PET-MAD, in a cluster expansion on structures that the potential relaxed and DFT didn't gives Cu₆ZnGe in P6̄m2 (pair: Cu Ge) a disordering temperature by a learned potential's cluster expansion of 880 K, a temperature of full disorder by a learned potential's cluster expansion of 2480 K, a share of antisites at 1000 K by a learned potential's cluster expansion of 44.6 % and an ordering energy by a learned potential's cluster expansion of 35 meV per atom.